Simulation summary

According to ωB97M-V without VV10//ωB97X-D3(BJ), gaseous MgCl(SH) (name: chloro(sulfanyl)magnesium) has a total dipole moment of 0.84 D.
At the RPBE//rev-vdW-DF2 level, SiICH₃(ads) → SiCH₃(ads) + I(ads) on Si-terminated C54-phase TiSi₂(111) (remark: not checked against measurements) shows a ΔE of reaction with adsorbates at infinite separation of -0.03 eV.
At the scalar-relativistic ωB97M-V level, an isolated pair of neutral B and Cs atoms (lowest electronic state found, relative to the separate atoms) (remark: not checked against measurements) shows an interatomic potential energy U(r) at r = 0.6 Å of 364.6 eV, an interatomic potential energy U(r) at r = 0.7 Å of 225.0 eV, an interatomic potential energy U(r) at r = 0.8 Å of 147.2 eV, an interatomic potential energy U(r) at r = 0.9 Å of 99.57 eV, an interatomic potential energy U(r) at r = 1 Å of 67.86 eV and an interatomic potential energy U(r) at r = 1.1 Å of 45.72 eV.
According to r2SCAN+rVV10, one NO molecule in FSG dielectric (SiOF) with [F] = 7 at.% (Si₃₆F₈O₆₈) (at one cell's lowest site, centred 3 Å from the nearest atom of the undisturbed glass, closest contact N to O 3.03 Å, at rest) (remark: the glass is a bond-switching model; the search can miss sites where the gas takes an electron or reacts) has a rigid-host harmonic ω_max of the guest of 1990 cm-1, a harmonic vibrational frequency of the guest's 2nd highest mode with the glass atoms frozen of 140 cm-1, a 3rd highest harmonic frequency from the guest-only partial Hessian of 100 cm-1, a harmonic vibrational frequency of the guest's 4th highest mode with the glass atoms frozen of 90 cm-1, a harmonic vibrational frequency of the guest's 5th highest mode with the glass atoms frozen of 60 cm-1 and a harmonic vibrational frequency of the guest's 6th highest mode with the glass atoms frozen of 40 cm-1.
According to PBEsol, substitutional Sc in cubic C (No. 227) (charge -1) (remark: from a small supercell, whose images affect the defect strongly) has a distance between Sc and its 4 nearest C neighbours of 1.89 angstrom and a force constant k of the Sc–C stretch (4 nearest C atoms) of 27.7 eV/Å².
According to r²SCAN, a Zn atom (with a share of the trapped electrons; neighbours O at 1.83 and 1.87 Å; nearest metal In at 2.59 Å; 2.25 Å from the defect) at an O vacancy (charge 0; the missing O was bonded to 2 In and 1 Zn; nearest metals In at 1.8 Å, Zn at 2.2 Å, In at 2.5 Å, Ga at 3.3 Å and In at 3.6 Å) in InGaZnO₄ (amorphous, low density, 4.75 g/cm³) (remark: not checked against measurements; a learned potential made the glass; includes a lasting rearrangement of the glass; with the core hole its sign may differ) has a Zn 1s BE shift (initial state only) vs. mean Zn BE of the defect-free film of 0.79 eV and a ΔEB(Zn 1s, initial state) with respect to the same site in the defect-free cell of 0.38 eV.
At the B2GP-PLYP-D3(BJ)//ωB97X-D3(BJ) level, the gas-phase dissociative ionization e⁻ + BH2Br → BH2⁺ + Br + 2 e⁻ (remark: not checked against measurements) shows a reaction threshold energy from thermochemistry at 0 K of 12.67 eV.
At the r2SCAN on r2SCAN+rVV10 geometries level, Sr-for-Hf substitution at the (100)-plane 180° ferroelectric domain wall in o-phase (Pca2_1) HfO₂ (with the tetragonal pattern kept and the polar layers in register, charge -2, defect at (0, 0, 0) of the non-polar parent's cell, one defect per 51 Å² of wall) (remark: not checked against measurements; uncorrected for its images' field, which can attract the wall) shows an unsigned energy difference of the defect between the two domains of 0.009 eV.
At the ωB97M-V//PBE0-D3(BJ) level, the gas-phase reaction GaH3(OH2) → GaH3 + H2O (remark: this method missed its lab check) shows a BDE at 298 K of 47.1 kJ/mol, a G(products) − G(reactants) at 298 K and 1 bar of 14 kJ/mol, a G(products) − G(reactants) at 500 K and 1 bar of -8 kJ/mol and a G(products) − G(reactants) at 700 K and 1 bar of -30 kJ/mol.
At the r2SCAN+rVV10 level, initially bare amorphous HfO2, after adsorbing 7.5 HBr per nm² (1.20 nm² cell) (remark: a rebuilt layer, which a real surface needn't reach; from a provisional projection; one patch of a glass that a learned potential made) shows an arithmetic mean of the H-O ICOHP over added H atoms bonded to 1 O of -8.81 eV and an ICOBI bond index of the H–O bonds, averaged over added H with O coordination number 1 of 0.71.
According to rev-vdW-DF2, the reaction AlH2(N(CH3)2)* → AlH(N(CH3)2)* + H* on W(110) (remark: this method puts whole depositions too far uphill) has a ΔE of reaction with adsorbates at infinite separation of -0.20 eV.
At the r²SCAN level, a freestanding 2.35 nm thick membrane with (110) surface orientation, made of cubic Nb (No. 229) (10 atomic layers) (remark: this method missed its lab check on elements' work functions) shows a work function of 4.57 eV.
According to optB88-vdW//rev-vdW-DF2, the NH₂ adlayer on the Si-terminated TaSi₂(101̄2) surface (1.53 nm² cell) (remark: not checked against measurements; the surface itself rearranges) has an average formation energy per adsorbate at a coverage of 5.9 nm⁻², relative to gas-phase NH₃ and H₂ of -0.92 eV, an average formation energy per adsorbate at a coverage of 7.9 nm⁻², relative to gas-phase NH₃ and H₂ of -0.88 eV, an average formation energy per adsorbate at a coverage of 9.8 nm⁻², relative to gas-phase NH₃ and H₂ of -0.71 eV, an average formation energy per adsorbate at a coverage of 11.8 nm⁻², relative to gas-phase NH₃ and H₂ of -0.59 eV and an average formation energy per adsorbate at a coverage of 15.7 nm⁻², relative to gas-phase NH₃ and H₂ of -0.37 eV.
At the ωB97M-V/C-PCM//B3LYP-D4 level, the aqueous reaction HCl + In(OH)2(PH2)(H2O) → PH3 + InCl(OH)2(H2O) (undissociated molecules at 1 mol/L in pure water, no explicit solvent) (remark: checked against only a few measurements) shows a change in Gibbs energy on reaction at 25 °C of -64.1 kJ/mol.
At the HSE06-D3(BJ)//r2SCAN+rVV10 level, the etch step (*N)3Si(NH2) + H2O(g) → (*N)3Si(OH) + NH3(g) (H2O replacing NH2) on amorphous Si3N4 with 4.3 NH2 and 4.3 NH per nm² (at the Si that starts bonded to N at 1.73, N at 1.73, N at 1.79 and N at 1.79 Å, whose 1.73 Å bond breaks, 1.16 nm² cell) (remark: r2SCAN+rVV10 missed its lab check on barriers; its edge-sharing tetrahedra may be unusually reactive; one patch of a glass that a learned potential made; one site of one small amorphous model; the surface is metastable, as it has a lower form) shows an intrinsic activation barrier (referenced to the adsorbed reactants) of 1.46 eV, a ΔETS vs. isolated reactants of 0.69 eV and an E(TS) − E(adsorbed products) of 1.53 eV.
At the HSE06//r2SCAN+rVV10 level, InP(100)-(2×2), ending in P dimers with one H each (remark: a thin slab's edges, which may be those of its other face) shows an EV relative to E_vac of -5.15 eV and an absolute CBM position (vacuum level at 0) of -3.74 eV.